formula & space group & functional & result \\
\hline
MoLaO$_{4}$ & Cmcm, No. 63 & r2SCAN+U shifted to the HSE06 gap & theoretical onset above band gap 0.32 eV; onset of direct absorption at 10 per μm 3.49 eV; direct absorption at 589 nm 0.52 per μm; efficiency of an ideal solar cell 0.5 μm thick by direct absorption 9.7 % \\
Zn$_{6}$Y$_{2}$Ge$_{3}$ & P$\bar{6}$2m, No. 189 & r²SCAN & field gradient Vzz (Y) -2.78 ×10²¹ V/m²; field gradient's asymmetry (Y) 0.00; field gradient Vzz (Ge) 3.46 ×10²¹ V/m²; field gradient's asymmetry (Ge) 0.39; quadrupole coupling size (Ge) 16.4 MHz; highest NQR line (Ge) 2.70 MHz \\
C26H46Si2 & P-1 & r2SCAN+rVV10 & electron density of states mass 6.8 m_e; effective density of conduction states at 300 K 4.5e+20 per cm³; distance to the next conduction band 0.02 eV; hole mass 8.2 m_e; hole density of states mass 9.3 m_e; effective density of valence states at 300 K 7.1e+20 per cm³ \\
Nb$_{4}$GeC$_{2}$N & P$\bar{6}$m2, No. 187 & r²SCAN & electrons per atom (filled shells, C 2p) 3.2; band centre from the Fermi level (filled shells, C 2p) -5.02 eV; electrons per atom (filled shells, N 2p) 4.1; band centre from the Fermi level (filled shells, N 2p) -4.96 eV \\